Computed values

Q: What does r2SCAN+rVV10 give for tetragonal cuprous aluminum tetrabromide (No. 112)?
A: The gap slope with pressure is 98.6 meV/GPa, the computed gap slope with log volume is -1.72 eV, the computed least direct gap slope with log volume is -1.85 eV and the hydrostatic bulk modulus is 17.4 GPa.